Simulation summary

formula & space group & case & method & remark & result & measured \\
\hline
Ge3N4 & P31c & neutral N interstitial, 28-atom cell, Ge-rich & r2SCAN+rVV10 & doubtful: it includes the strain energy of another functional's geometry & formation enthalpy 4.30 eV & - \\
MgO & - & (001)-oriented film, about 8 Å thick, with Cu for the outermost Mg & LDA & - & near-Fermi-level density of states (DOS, window half-width ≈ 0.2 eV) 0.501 states/eV per atom & - \\
Al12As9SbP2 & Pm & - & GFN1-xTB (tight binding) & - & energy relative to the composition-weighted average of Al4As3Sb and Al4As3P in their Pmm2 forms -4.452 meV per atom & - \\
CrZrCN & P3m1 & (11-20) facet, 9.1 Å film & LDA & - & near-Fermi-level density of states (DOS, window half-width ≈ 0.2 eV) 0.747 states/eV per atom; largest local spin magnetic moment μ_spin 0.000 Bohr magnetons & - \\
C2As2Te & P-3m1 & - & rSCAN & - & near-Fermi-level density of states (DOS, window half-width ≈ 0.4 eV) 0.225 states/eV per atom & - \\
Cu2NiCo3 & C2/m & (1 0 0) facet, 6.2 Å film & PBE & - & magnetic moment per atom 0.98 Bohr magnetons per atom & - \\
GeSiO4 & Cmmm & V_O (q = 0) center (next to 2 Ge and 1 Si), 24-atom cell, from the pure elements & PBE+D3(BJ) & doubtful: it includes the strain energy of another functional's geometry & formation enthalpy 4.41 eV & - \\
B2 AlNi & Pm-3m & (1 1 0) facet, 8.1 Å film & PBEsol & - & surface energy 1.81 J/m^2 & - \\
GaIn2SbAs2 & P3m1 & (11-20) facet, 6.6 Å film & LDA & - & ionization energy 5.04 eV & - \\
Hf2ZnN3I & P4/mmm & - & r2SCAN+SOC & doubtful & near-Fermi-level density of states (DOS, window half-width ≈ 0.4 eV) 0.185 states/eV per atom & - \\
BiNaTe2 & R3m & (11-20) facet, 7.9 Å film & r2SCAN & - & ionization energy 5.14 eV & - \\
ZnMg2HgS2Se2 & Amm2 & - & PBEsol & - & volume 24.0 Å³ per atom & - \\
Ni3Al5 & P4/mmm & Au substituting for Ni (site 2 of 3), 16.7% Au & r2SCAN & - & near-Fermi-level density of states (DOS, window half-width ≈ 0.4 eV) 0.344 states/eV per atom & - \\
WSiC2 & P63mc & - & r2SCAN & - & unit-cell parameter a 3.099 Å; c-axis length 11.22 Å & - \\
VWN2 & P-6m2 & O substituting for N, 12.5% O & PBE & - & unit-cell parameter a 2.832 Å; c-axis length 5.555 Å; average bond length at the dopant site (6 nearest neighbors) 2.189 Å; relative variation of the volume per atom 0.805 % & - \\
β-Si3N4 & - & V_Si (q = 0) center, 28-atom cell, N-rich & MACE-MPA-0 (machine-learned potential) & - & formation enthalpy 8.89 eV & - \\
Zn2SSe & R3m & (11-20) facet, 7.8 Å film & RPBE & - & surface energy 0.32 J/m^2 & - \\
CuSr2AsO6 & Fm-3m & In_As center, 1 in 4 & SevenNet-0 (machine-learned potential) & - & substitutional energy 2.38 eV & - \\
Ag3Ca3PAs2 & P3 & As_Ag (q = 0) center, 27-atom cell, from the pure elements & optB86b-vdW & doubtful: it includes the strain energy of another functional's geometry & formation enthalpy 1.53 eV & - \\
MnP-type PtSi & - & (1 0 0) facet, 8.4 Å film & LDA & - & work function φ 5.20 eV & PtSi (Pnma): work function 4.97 eV \\
HgCd3S2Se2 & Pmm2 & Sb_S center (next to 2 Cd and 2 Hg), 1 in 8 & r2SCAN & - & unit-cell parameter a 4.300 Å; lattice parameter b 4.244 Å; c-axis length 12.20 Å; average bond length at the dopant site (4 nearest neighbors) 2.732 Å; relative variation of the volume per atom 1.892 % & - \\
NaTh3 & Pm-3m & (111) surface, 5.7 Å film & r2SCAN & - & near-Fermi-level density of states (DOS, window half-width ≈ 0.2 eV) 1.535 states/eV per atom & - \\
RbBSe3 & P21/c & (0 1 0) facet, 12.3 Å film & HSE06@PBE & - & ionization energy 4.37 eV & - \\
NiCoTi2Si8 & Cmmm & Ni_i (q = 0) center, 24-atom cell & PBE & - & maximum atomic displacement in the host lattice 0.089 Å & - \\